First-principles data

According to DFT-HSE06, interstitial H in BaZnAsF in P4/nmm has a (+/0) donor level above the valence band of 0.99 eV and a (+/0) donor level below the conduction band of 0.01 eV.
At the DD-RSH-CAM level, Sn on the Bi site (Sn(Bi)) in orthorhombic CaBi2Ta2O9 shows a (+/-) transition level above the valence band of 2.96 eV and a (+/-) transition level below the conduction band of 2.04 eV.